DFT results

transition-state theory on ωB97M-V//r2SCAN+rVV10 predicts that the reaction H2(g) + Cl* → H* + HCl(g) (exchange with a surface group; the two bonds swap partners) at a surface Si atom on chlorine-passivated silicon (001) 2×1 surface at −3.0% strain parallel to the surface (2.22 nm² cell) (remark: not checked against measurements) has a log10 of the rate of crossing the barrier in s⁻¹ (from the gas at 1 Torr, per free site, 400 °C) of -13.4, a log10 of the rate of crossing the barrier in s⁻¹ (from the gas at 1 Torr, per free site, 600 °C) of -9.4, a log10 of the rate of crossing the barrier in s⁻¹ (from the gas at 1 Torr, per free site, 800 °C) of -6.9 and a log10 of the rate of crossing the barrier in s⁻¹ (from the gas at 1 Torr, per free site, 1000 °C) of -5.1.

transition-state theory on ωB97M-V//r2SCAN+rVV10 gives the reaction O-Si(nPr)(OMe)2* + H → O-Si(OMe)2* + C3H8 (ligand's removal by a hydrogen atom; following O-H* + Si(nPr)(OMe)3 → O-Si(nPr)(OMe)2* + MeOH; the grafted Si is bonded to one O of the surface) on α-cristobalite SiO2(101) with 4.9 single silanols per nm² (1.63 nm² cell) (remark: not checked against measurements) a log10 of the rate of crossing the barrier in s⁻¹ (from the gas at 1 Torr, per free site, 100 °C) of -15.5, a log10 of the rate of crossing the barrier in s⁻¹ (from the gas at 1 Torr, per free site, 200 °C) of -11.1, a log10 of the rate of crossing the barrier in s⁻¹ (from the gas at 1 Torr, per free site, 300 °C) of -8.2 and a log10 of the rate of crossing the barrier in s⁻¹ (from the gas at 1 Torr, per free site, 400 °C) of -6.2.